Computed values

At the LAK on r²SCAN geometries level, an In atom (bonded to 4 O; 2.85 Å from the defect) at interstitial H (charge -1; as a hydroxyl; nearest metals Zn at 2.5 Å, In at 2.7 Å, In at 2.9 Å, Zn at 3.0 Å and In at 3.4 Å) in low-density amorphous structure of InGaZnO<sub>4</sub> at 5.24 grams per cubic centimetre (remark: such values missed their lab check, which had only other elements; a learned potential made the glass; the structure isn't a minimum in HSE06; it may ionize in a larger cell; metals trap two of the electrons, and in HSE06 such forms are almost never as stable as charge +1; the sign means little, as η is near 1) shows a ¹¹⁵In NQCC (C_Q) of -203 MHz.